r2SCAN predicts that palladium(IV) oxide (PdO₂) [Pnnm, no. 58] has a shear modulus of elasticity of 93 GPa and a modulus of elasticity of 243 GPa.

the study of adsorption in HSE06 (starting from r2SCAN's structures) gives the (112̄1) face of tungsten nickel phosphide WNiP [P6̄2m, no. 189] a HSE06 adsorption energy of O of -1.286 eV.

G0W0 with spin-orbit coupling gives the sodium technetium bromide NaTc₁₂Br₂₅ [P1̄, no. 2] a calculated E_g of 2.20 eV.

r2SCAN gives the (116) face of Ti-Fe-Al compound TiFe₂Al₅ [I4/mmm, no. 139] an E_surf of 1.68 J/m^2.

HSE06 gives Th(NO₃)₂(OH)₂·2H₂O [C2/c, no. 15] an enthalpy of formation of -1.23 eV atom⁻¹.

r2SCAN gives the (001) face of Dy-Zn compound Dy₅Zn₃ [P4/mmm, no. 123] an E_ads(H) from r2SCAN of -0.78 eV.

r2SCAN+rVV10 predicts that the (110) face of cesium yttrium iodide CsYI₄ [C2/c, no. 15] has an E_surf of 0.05 J/m^2.

PBEsol gives the C15 NdIr₂(331) surface a work function φ of 3.57 eV.

r2SCAN predicts that the Y-Ni-Sn compound Y₁₂Ni₆Sn [Im3̄, no. 204] has a shear modulus of elasticity of 29 GPa and a modulus of elasticity of 76 GPa.

HSE06 predicts that the gallium vanadium oxide GaV₃O₈ [Cm, no. 8] has an enthalpy of formation of -2.37 eV atom⁻¹.

r2SCAN predicts that the (001) face of La-Au compound LaAu [Pnma, no. 62] has a work function φ of 2.84 eV.

r2SCAN predicts that BaPt2Pb2 [P21/m] has a surface energy of the most stable facet and termination of 0.56 J/m^2 and a work function Φ for the most stable facet and termination of 3.60 eV.

the study of a defect (r2SCAN, against HSE06's band edges) predicts that a H interstitial defect in cadmium(II) oxide (CdO) [Fm3̄m, no. 225] has a defect formation energy E_f (E_F at midgap, most favorable chemical potentials) of -0.17 eV.

derived from a search for surface states (r2SCAN) predicts that arsenic monoselenide (As₄Se₄) [P2₁/c, no. 14] (remark: may differ on a face or cut of like energy) has a surface-to-bulk band gap ratio (semilocal DFT) of 100 %.

HSE06 gives the potassium uranium oxide K₃U₄O₁₂ [Im3̄m, no. 229] a calculated smallest direct gap of 1.53 eV.

r2SCAN gives the (112̄1) face of zirconium aluminum telluride Zr₆AlTe₂ [P6̄2m, no. 189] an E_surf of 1.42 J/m^2.

r2SCAN0 predicts that Ba₁₆SbO₁₅ [Fmmm, no. 69] has an enthalpy of formation of -2.52 eV atom⁻¹.

HSEsol gives Ca₇Ti₈GeTe₈O₄₈ [P312, no. 149] a volume of 12.5 Å³/atom.

r2SCAN+U predicts that pyrochlore Mn₂In₂O₇ has a shear modulus of elasticity of 110 GPa and a modulus of elasticity of 282 GPa.

r2SCAN gives the (30-31) surface of BaPd3In2 [P6/mmm] a work function φ of 3.36 eV.

r2SCAN, against HSE06's band edges gives Li on Ca's site in BaCa2O3 [P-3m1] an acceptor level above the VBM of 0.93 eV and an ionization energy of the deepest defect level, measured from the nearer band edge of 0.93 eV.

r2SCAN+rVV10 predicts that the (121) face of cesium hydrogen sulfide (CsSH) [I4/m, no. 87] has an E_surf of 0.26 J/m^2.

r2SCAN gives the (010) face of calcium lead oxide Ca₇Pb₃O₂ [Cmmm, no. 65] a work function φ of 3.48 eV.

r2SCANh predicts that BaCu₁₆Cd₇Sn₈S₃₂ [I4̄2m, no. 121] has a volume of 21.5 Å³/atom.